Calculated properties

## gaseous GaCpCl2, name: dichloro(cyclopentadienyl)gallium
ωB97X-D3(BJ) results
shortest Ga-C distance (center to ligand): 2.102 Å
longest Ga-C distance (center to ligand): 3.077 Å
shortest Ga-Cl distance (center to ligand): 2.123 Å
longest Ga-Cl distance (center to ligand): 2.142 Å
Cl-Ga-Cl angle: 116 degrees
smallest Cl-Ga-Cp angle: 102 degrees